Simulation summary

[DFT (r2SCAN)] Ca2Ni4Ge3Sb (P-4m2): absolute value of the nuclear quadrupole coupling constant of antimony = 263 MHz, highest pure quadrupole resonance frequency of antimony = 79.0 MHz
[DFT (r2SCAN)] SrPdAgGe2 (I-4m2): absolute value of the nuclear quadrupole coupling constant of germanium = 25.6 MHz, highest pure quadrupole resonance frequency of germanium = 4.27 MHz
[DFT (r2SCAN)] Ba4SrInGa5 (P-6m2): absolute value of the nuclear quadrupole coupling constant of indium = 51.1 MHz, highest pure quadrupole resonance frequency of indium = 8.52 MHz
[DFT (r2SCAN)] Hf2Pd2InBi (I-42d): absolute value of the nuclear quadrupole coupling constant of indium = 29.4 MHz, highest pure quadrupole resonance frequency of indium = 4.91 MHz, Vzz at the Bi nucleus = 6.31 ×10²¹ V/m², bismuth electric field gradient (EFG) asymmetry parameter = 0.00, absolute value of the nuclear quadrupole coupling constant of bismuth = 64.4 MHz, highest pure quadrupole resonance frequency of bismuth = 10.7 MHz